DFT results

| Formula | System | Theory | Remark | Amount fraction at the temperature at which the equilibrium vapour pressure is 1 Torr |
|---|---|---|---|---|
| gaseous Cu2(C7H12N3)2 in the saturated vapor over solid Cu2(C7H12N3)2 (C7H12N3 has SMILES C1CN=C2[N-]CCCN2C1) | molecular crystal, space group P21/c, 2 formula units per primitive cell | PBE0-D4//rev-vdW-DF2 | the same calculation in rev-vdW-DF2 missed its lab check on differences between like compounds; melting and decomposition are ignored; this method overstates metal-organics' vapor pressures, on average over tenfold; a very soft mode may overstate the entropy and pressure | 1 |